Computed values

According to PET-MAD-S 1.6 (machine-learned potential), MgSb2Sr2 in Cmc21, no. 36 (-0.8% uniaxial strain along [001]) has a min. optical phonon freq. at Γ (imag. as negative) of 61.20 cm⁻¹.
According to PBEsol, AlGa2In3N6 in Pmm2, no. 25 has a min. optical phonon freq. at Γ (imag. as negative) of 76.63 cm⁻¹, a mean phonon thermal conductivity κ_ph at a temperature of 300 K of 61.02 W/m·K and an average κ_L at 300 K (isotopically pure) of 63.18 W/m·K.
According to PBEsol, K2SiP2 in Ibam has a min. optical phonon freq. at Γ (imag. as negative) of 82.92 cm⁻¹, a relative permittivity ε_r (electronic contribution, averaged over directions) of 5.656 and a direction-averaged n(0) of 2.378.
At the PBEsol level, CLa2P3 in Imm2, no. 44 shows a min. optical phonon freq. at Γ (imag. as negative) of -246.1 cm⁻¹.
According to LDA, AgCu3 in Cmmm, no. 65 has a min. optical phonon freq. at Γ (imag. as negative) of 66.39 cm⁻¹.
According to PBEsol, Nb4Ta3 in I4/mmm, no. 139 has a min. optical phonon freq. at Γ (imag. as negative) of 39.32 cm⁻¹.
At the PBEsol level, orthorhombic nickel monosilicide in Pnma, no. 62 (+2% biaxial strain in the (100) plane, other dimensions held) shows a min. optical phonon freq. at Γ (imag. as negative) of 144.1 cm⁻¹.
According to EAM (force field), AgCu2Pd3 in P-3m1, no. 164 (+3.6% shear strain between [11-20] and [0001]) has a min. optical phonon freq. at Γ (imag. as negative) of 37.25 cm⁻¹.